Within PBEsol, a neutral nickel vacancy defect (Vac$_{\mathrm{Ni}}$) in pyrite-type NiS$_{2}$ (space group Pa$\bar{3}$) (24-atom supercell) is found to have an average displacement of first-nearest-neighbor atoms away from the defect site of 0.046 angstrom and a largest host-atom relaxation distance of 0.056 angstrom. Within r²SCAN, a neutral indium vacancy defect (Vac$_{\mathrm{In}}$) in InGa$_{2}$P$_{3}$ (space group P6$_{3}$mc) (36-atom supercell) is found to have an average displacement of first-nearest-neighbor atoms away from the defect site of -0.253 angstrom and a largest host-atom relaxation distance of 0.370 angstrom. Within r²SCAN, a neutral arsenic vacancy defect (Vac$_{\mathrm{As}}$) in Ga$_{2}$AlP$_{2}$As (space group P3m1) (24-atom supercell) is found to have an average displacement of first-nearest-neighbor atoms away from the defect site of -0.151 angstrom and a largest host-atom relaxation distance of 0.283 angstrom. Within rev-vdW-DF2, a neutral tellurium vacancy defect (Vac$_{\mathrm{Te}}$) in alpha-MoTe$_{2}$ (24-atom supercell) is found to have an average displacement of first-nearest-neighbor atoms away from the defect site of -0.083 angstrom and a largest host-atom relaxation distance of 0.101 angstrom. A neutral cobalt vacancy defect (Vac$_{\mathrm{Co}}$) in CoNiSi$_{4}$ (space group P4/mmm) (24-atom supercell) was studied in PBE, where its average displacement of first-nearest-neighbor atoms away from the defect site equals -0.015 angstrom and its largest host-atom relaxation distance equals 0.260 angstrom. A neutral oxygen vacancy defect (Vac$_{\mathrm{O}}$) (site 2 of 3) in NaLiTaNbO$_{6}$ (space group C2) (30-atom supercell) was studied in PBE, where its average displacement of first-nearest-neighbor atoms away from the defect site equals 0.045 angstrom and its largest host-atom relaxation distance equals 0.208 angstrom. Within PBEsol, a neutral tellurium vacancy defect (Vac$_{\mathrm{Te}}$) in ordered CdSe$_{0.5}$Te$_{0.5}$ (space group R3m) (28-atom supercell) is found to have an average displacement of first-nearest-neighbor atoms away from the defect site of -0.400 angstrom and a largest host-atom relaxation distance of 0.791 angstrom. A neutral sulfur vacancy defect (Vac$_{\mathrm{S}}$) (site 1 of 2) in In$_{3}$GaSe$_{2}$S$_{2}$ (space group P3m1) (32-atom supercell) was studied in PBE+D3(BJ), where its average displacement of first-nearest-neighbor atoms away from the defect site equals -0.233 angstrom and its largest host-atom relaxation distance equals 0.234 angstrom. Within r2SCAN+D3(BJ), a neutral selenium-on-sulfur antisite defect (Se$_{\mathrm{S}}$) (site 2 of 3) in ordered WS$_{1.5}$Se$_{0.5}$ (space group P$\bar{3}$m1) (36-atom supercell) is found to have an average displacement of first-nearest-neighbor atoms away from the defect site of 0.038 angstrom and a largest host-atom relaxation distance of 0.044 angstrom. A neutral hafnium vacancy defect (Vac$_{\mathrm{Hf}}$) (next to 6 Se) in HfSSe (space group P$\bar{6}$m2) (24-atom supercell) was studied in PBE+D3(BJ), where its average displacement of first-nearest-neighbor atoms away from the defect site equals -0.234 angstrom and its largest host-atom relaxation distance equals 0.545 angstrom. A neutral nitrogen vacancy defect (Vac$_{\mathrm{N}}$) (next to 3 Mo and 3 Ti) in TiMo$_{3}$N$_{4}$ (space group P$\bar{6}$m2) (32-atom supercell) was studied in PBE, where its average displacement of first-nearest-neighbor atoms away from the defect site equals 0.059 angstrom and its largest host-atom relaxation distance equals 0.069 angstrom. Within PBE, a neutral Y vacancy in Y2ScAlN4 (space group R-3m) (32-atom cell) is found to have an average displacement of first-nearest-neighbor atoms away from the defect site of 0.119 angstrom and a largest host-atom relaxation distance of 0.160 angstrom. Within PBEsol, a neutral oxygen vacancy defect (Vac$_{\mathrm{O}}$) (next to 1 Mg and 3 Zn) in ordered Mg$_{0.5}$Zn$_{0.5}$O (space group R3m) (28-atom supercell) is found to have an average displacement of first-nearest-neighbor atoms away from the defect site of -0.142 angstrom and a largest host-atom relaxation distance of 0.208 angstrom. A neutral silicon-on-gold antisite defect (Si$_{\mathrm{Au}}$) in CoAuSi$_{4}$ (space group C2/m) (biaxial ε$_{∥}$ = -0.8%, (10$\bar{1}$0) plane in the ordered lattice's basis, cell size 24 atoms) was studied in PBE, where its average displacement of first-nearest-neighbor atoms away from the defect site equals -0.042 angstrom and its largest host-atom relaxation distance equals 0.072 angstrom. A neutral Mo-on-Nb antisite in NbMoN2 (space group P-6m2) (36-atom cell) was studied in PBEsol, where its average displacement of first-nearest-neighbor atoms away from the defect site equals -0.023 angstrom and its largest host-atom relaxation distance equals 0.025 angstrom. A neutral tungsten vacancy defect (Vac$_{\mathrm{W}}$) in TaWSi$_{4}$ (space group C2/m) (36-atom supercell) was studied in PBE, where its average displacement of first-nearest-neighbor atoms away from the defect site equals -0.050 angstrom and its largest host-atom relaxation distance equals 0.105 angstrom.